Relaxed structures from a DFT study of Al3Sc (Pm-3m); L12 structure, under a constant hydrostatic pressure of 4 GPa, in shear on (111) along [11-2]

They can include metastable forms, forms that only their symmetry keeps from distorting, and reference structures, such as a clean host or a free molecule. Many lattices were held, and may come from another functional.

The crystal (Al3Sc), relaxed in r2SCAN with the lattice free, under a hydrostatic pressure of 4 GPa:
{"group": "Pm-3m", "cell": {"a": 4.03}, "sites": [["Al", "3c", 0, 0.5, 0.5], ["Sc", "1a", 0, 0, 0]]}

The crystal (Al3Sc), relaxed in r2SCAN with its shear strain held at 1.4% and its other strains free, under a hydrostatic pressure of 4 GPa:
{"group": "C2/m", "cell": {"a": 5.737, "b": 5.701, "c": 4.003, "beta": 90.23}, "sites": [["Al", "2b", 0, 0.5, 0], ["Al", "4f", 0.25, 0.25, 0.5], ["Sc", "2a", 0, 0, 0]]}

The crystal (Al3Sc), relaxed in r2SCAN with its shear strain held at 3.5% and its other strains free, under a hydrostatic pressure of 4 GPa:
{"group": "C2/m", "cell": {"a": 5.796, "b": 5.703, "c": 3.962, "beta": 90.53}, "sites": [["Al", "2b", 0, 0.5, 0], ["Al", "4f", 0.25, 0.25, 0.5], ["Sc", "2a", 0, 0, 0]]}

The crystal (Al3Sc), relaxed in r2SCAN with its shear strain held at 7% and its other strains free, under a hydrostatic pressure of 4 GPa:
{"group": "C2/m", "cell": {"a": 5.903, "b": 5.705, "c": 3.897, "beta": 90.85}, "sites": [["Al", "2b", 0, 0.5, 0], ["Al", "4f", 0.25, 0.25, 0.5], ["Sc", "2a", 0, 0, 0]]}

The crystal (Al3Sc), relaxed in r2SCAN with its shear strain held at 10.5% and its other strains free, under a hydrostatic pressure of 4 GPa:
{"group": "C2/m", "cell": {"a": 6.022, "b": 5.699, "c": 3.836, "beta": 90.94}, "sites": [["Al", "2b", 0, 0.5, 0], ["Al", "4f", 0.25, 0.25, 0.5], ["Sc", "2a", 0, 0, 0]]}

The crystal (Al3Sc), relaxed in r2SCAN with its shear strain held at 14% and its other strains free, under a hydrostatic pressure of 4 GPa:
{"group": "C2/m", "cell": {"a": 6.155, "b": 5.682, "c": 3.784, "beta": 90.87}, "sites": [["Al", "2b", 0, 0.5, 0], ["Al", "4f", 0.25, 0.25, 0.5], ["Sc", "2a", 0, 0, 0]]}

The crystal (Al3Sc), relaxed in r2SCAN with its shear strain held at 17.5% and its other strains free, under a hydrostatic pressure of 4 GPa:
{"group": "C2/m", "cell": {"a": 6.291, "b": 5.665, "c": 3.734, "beta": 90.76}, "sites": [["Al", "2b", 0, 0.5, 0], ["Al", "4f", 0.25, 0.25, 0.5], ["Sc", "2a", 0, 0, 0]]}

The crystal (Al3Sc), relaxed in r2SCAN with its shear strain held at 21% and its other strains free, under a hydrostatic pressure of 4 GPa:
{"group": "C2/m", "cell": {"a": 6.422, "b": 5.657, "c": 3.681, "beta": 90.62}, "sites": [["Al", "2b", 0, 0.5, 0], ["Al", "4f", 0.25, 0.25, 0.5], ["Sc", "2a", 0, 0, 0]]}

The crystal (Al3Sc), relaxed in r2SCAN with its shear strain held at 24.5% and its other strains free, under a hydrostatic pressure of 4 GPa:
{"group": "C2/m", "cell": {"a": 6.545, "b": 5.662, "c": 3.622, "beta": 90.4}, "sites": [["Al", "2b", 0, 0.5, 0], ["Al", "4f", 0.25, 0.25, 0.5], ["Sc", "2a", 0, 0, 0]]}

The crystal (Al3Sc), relaxed in r2SCAN with its shear strain held at 22.75% and its other strains free, under a hydrostatic pressure of 4 GPa:
{"group": "C2/m", "cell": {"a": 6.487, "b": 5.655, "c": 3.654, "beta": 90.52}, "sites": [["Al", "2b", 0, 0.5, 0], ["Al", "4f", 0.25, 0.25, 0.5], ["Sc", "2a", 0, 0, 0]]}

The crystal (Al3Sc), relaxed in r2SCAN with its shear strain held at 19.76% and its other strains free, under a hydrostatic pressure of 4 GPa:
{"group": "C2/m", "cell": {"a": 6.376, "b": 5.659, "c": 3.7, "beta": 90.67}, "sites": [["Al", "2b", 0, 0.5, 0], ["Al", "4f", 0.25, 0.25, 0.5], ["Sc", "2a", 0, 0, 0]]}

The crystal (Al3Sc), relaxed in PBEsol with the lattice free, under a hydrostatic pressure of 4 GPa:
{"group": "Pm-3m", "cell": {"a": 4.019}, "sites": [["Al", "3c", 0, 0.5, 0.5], ["Sc", "1a", 0, 0, 0]]}

The crystal (Al3Sc), relaxed in PBEsol with its shear strain held at 1.4% and its other strains free, under a hydrostatic pressure of 4 GPa:
{"group": "C2/m", "cell": {"a": 5.721, "b": 5.685, "c": 3.992, "beta": 90.23}, "sites": [["Al", "2b", 0, 0.5, 0], ["Al", "4f", 0.25, 0.25, 0.5], ["Sc", "2a", 0, 0, 0]]}

The crystal (Al3Sc), relaxed in PBEsol with its shear strain held at 3.5% and its other strains free, under a hydrostatic pressure of 4 GPa:
{"group": "C2/m", "cell": {"a": 5.781, "b": 5.688, "c": 3.952, "beta": 90.53}, "sites": [["Al", "2b", 0, 0.5, 0], ["Al", "4f", 0.25, 0.25, 0.5], ["Sc", "2a", 0, 0, 0]]}

The crystal (Al3Sc), relaxed in PBEsol with its shear strain held at 7% and its other strains free, under a hydrostatic pressure of 4 GPa:
{"group": "C2/m", "cell": {"a": 5.888, "b": 5.688, "c": 3.887, "beta": 90.84}, "sites": [["Al", "2b", 0, 0.5, 0], ["Al", "4f", 0.25, 0.25, 0.5], ["Sc", "2a", 0, 0, 0]]}

The crystal (Al3Sc), relaxed in PBEsol with its shear strain held at 10.5% and its other strains free, under a hydrostatic pressure of 4 GPa:
{"group": "C2/m", "cell": {"a": 6.007, "b": 5.682, "c": 3.827, "beta": 90.95}, "sites": [["Al", "2b", 0, 0.5, 0], ["Al", "4f", 0.25, 0.25, 0.5], ["Sc", "2a", 0, 0, 0]]}

The crystal (Al3Sc), relaxed in PBEsol with its shear strain held at 14% and its other strains free, under a hydrostatic pressure of 4 GPa:
{"group": "C2/m", "cell": {"a": 6.141, "b": 5.665, "c": 3.775, "beta": 90.87}, "sites": [["Al", "2b", 0, 0.5, 0], ["Al", "4f", 0.25, 0.25, 0.5], ["Sc", "2a", 0, 0, 0]]}

The crystal (Al3Sc), relaxed in PBEsol with its shear strain held at 12.25% and its other strains free, under a hydrostatic pressure of 4 GPa:
{"group": "C2/m", "cell": {"a": 6.073, "b": 5.675, "c": 3.801, "beta": 90.93}, "sites": [["Al", "2b", 0, 0.5, 0], ["Al", "4f", 0.25, 0.25, 0.5], ["Sc", "2a", 0, 0, 0]]}

The crystal (Al3Sc), relaxed in PBEsol with its shear strain held at 17.5% and its other strains free, under a hydrostatic pressure of 4 GPa:
{"group": "C2/m", "cell": {"a": 6.277, "b": 5.649, "c": 3.726, "beta": 90.75}, "sites": [["Al", "2b", 0, 0.5, 0], ["Al", "4f", 0.25, 0.25, 0.5], ["Sc", "2a", 0, 0, 0]]}

The crystal (Al3Sc), relaxed in PBEsol with its shear strain held at 21% and its other strains free, under a hydrostatic pressure of 4 GPa:
{"group": "C2/m", "cell": {"a": 6.409, "b": 5.641, "c": 3.674, "beta": 90.6}, "sites": [["Al", "2b", 0, 0.5, 0], ["Al", "4f", 0.25, 0.25, 0.5], ["Sc", "2a", 0, 0, 0]]}

The crystal (Al3Sc), relaxed in PBEsol with its shear strain held at 24.5% and its other strains free, under a hydrostatic pressure of 4 GPa:
{"group": "C2/m", "cell": {"a": 6.531, "b": 5.646, "c": 3.616, "beta": 90.39}, "sites": [["Al", "2b", 0, 0.5, 0], ["Al", "4f", 0.25, 0.25, 0.5], ["Sc", "2a", 0, 0, 0]]}

The crystal (Al3Sc), relaxed in PBEsol with its shear strain held at 22.75% and its other strains free, under a hydrostatic pressure of 4 GPa:
{"group": "C2/m", "cell": {"a": 6.472, "b": 5.642, "c": 3.646, "beta": 90.5}, "sites": [["Al", "2b", 0, 0.5, 0], ["Al", "4f", 0.25, 0.25, 0.5], ["Sc", "2a", 0, 0, 0]]}

The crystal (Al3Sc), relaxed in PBEsol with its shear strain held at 21.88% and its other strains free, under a hydrostatic pressure of 4 GPa:
{"group": "C2/m", "cell": {"a": 6.441, "b": 5.64, "c": 3.66, "beta": 90.56}, "sites": [["Al", "2b", 0, 0.5, 0], ["Al", "4f", 0.25, 0.25, 0.5], ["Sc", "2a", 0, 0, 0]]}

The crystal (Al3Sc), relaxed in PBEsol with its shear strain held at 19.56% and its other strains free, under a hydrostatic pressure of 4 GPa:
{"group": "C2/m", "cell": {"a": 6.355, "b": 5.643, "c": 3.696, "beta": 90.67}, "sites": [["Al", "2b", 0, 0.5, 0], ["Al", "4f", 0.25, 0.25, 0.5], ["Sc", "2a", 0, 0, 0]]}

The crystal (Al3Sc), relaxed in RPBE with the lattice free, under a hydrostatic pressure of 4 GPa:
{"group": "Pm-3m", "cell": {"a": 4.075}, "sites": [["Al", "3c", 0, 0.5, 0.5], ["Sc", "1a", 0, 0, 0]]}

The crystal (Al3Sc), relaxed in RPBE with its shear strain held at 1.4% and its other strains free, under a hydrostatic pressure of 4 GPa:
{"group": "C2/m", "cell": {"a": 5.802, "b": 5.765, "c": 4.048, "beta": 90.23}, "sites": [["Al", "2b", 0, 0.5, 0], ["Al", "4f", 0.25, 0.25, 0.5], ["Sc", "2a", 0, 0, 0]]}

The crystal (Al3Sc), relaxed in RPBE with its shear strain held at 3.5% and its other strains free, under a hydrostatic pressure of 4 GPa:
{"group": "C2/m", "cell": {"a": 5.863, "b": 5.766, "c": 4.008, "beta": 90.53}, "sites": [["Al", "2b", 0, 0.5, 0], ["Al", "4f", 0.25, 0.25, 0.5], ["Sc", "2a", 0, 0, 0]]}

The crystal (Al3Sc), relaxed in RPBE with its shear strain held at 7% and its other strains free, under a hydrostatic pressure of 4 GPa:
{"group": "C2/m", "cell": {"a": 5.973, "b": 5.766, "c": 3.944, "beta": 90.87}, "sites": [["Al", "2b", 0, 0.5, 0], ["Al", "4f", 0.25, 0.25, 0.5], ["Sc", "2a", 0, 0, 0]]}

The crystal (Al3Sc), relaxed in RPBE with its shear strain held at 10.5% and its other strains free, under a hydrostatic pressure of 4 GPa:
{"group": "C2/m", "cell": {"a": 6.096, "b": 5.756, "c": 3.885, "beta": 90.96}, "sites": [["Al", "2b", 0, 0.5, 0], ["Al", "4f", 0.25, 0.25, 0.5], ["Sc", "2a", 0, 0, 0]]}

The crystal (Al3Sc), relaxed in RPBE with its shear strain held at 14% and its other strains free, under a hydrostatic pressure of 4 GPa:
{"group": "C2/m", "cell": {"a": 6.236, "b": 5.733, "c": 3.835, "beta": 90.87}, "sites": [["Al", "2b", 0, 0.5, 0], ["Al", "4f", 0.25, 0.25, 0.5], ["Sc", "2a", 0, 0, 0]]}

The crystal (Al3Sc), relaxed in RPBE with its shear strain held at 17.5% and its other strains free, under a hydrostatic pressure of 4 GPa:
{"group": "C2/m", "cell": {"a": 6.374, "b": 5.717, "c": 3.785, "beta": 90.76}, "sites": [["Al", "2b", 0, 0.5, 0], ["Al", "4f", 0.25, 0.25, 0.5], ["Sc", "2a", 0, 0, 0]]}

The crystal (Al3Sc), relaxed in RPBE with its shear strain held at 21% and its other strains free, under a hydrostatic pressure of 4 GPa:
{"group": "C2/m", "cell": {"a": 6.509, "b": 5.707, "c": 3.733, "beta": 90.62}, "sites": [["Al", "2b", 0, 0.5, 0], ["Al", "4f", 0.25, 0.25, 0.5], ["Sc", "2a", 0, 0, 0]]}

The crystal (Al3Sc), relaxed in RPBE with its shear strain held at 24.5% and its other strains free, under a hydrostatic pressure of 4 GPa:
{"group": "C2/m", "cell": {"a": 6.635, "b": 5.711, "c": 3.675, "beta": 90.42}, "sites": [["Al", "2b", 0, 0.5, 0], ["Al", "4f", 0.25, 0.25, 0.5], ["Sc", "2a", 0, 0, 0]]}

The crystal (Al3Sc), relaxed in RPBE with its shear strain held at 22.75% and its other strains free, under a hydrostatic pressure of 4 GPa:
{"group": "C2/m", "cell": {"a": 6.575, "b": 5.705, "c": 3.706, "beta": 90.53}, "sites": [["Al", "2b", 0, 0.5, 0], ["Al", "4f", 0.25, 0.25, 0.5], ["Sc", "2a", 0, 0, 0]]}

The crystal (Al3Sc), relaxed in RPBE with its shear strain held at 19.91% and its other strains free, under a hydrostatic pressure of 4 GPa:
{"group": "C2/m", "cell": {"a": 6.467, "b": 5.71, "c": 3.749, "beta": 90.67}, "sites": [["Al", "2b", 0, 0.5, 0], ["Al", "4f", 0.25, 0.25, 0.5], ["Sc", "2a", 0, 0, 0]]}
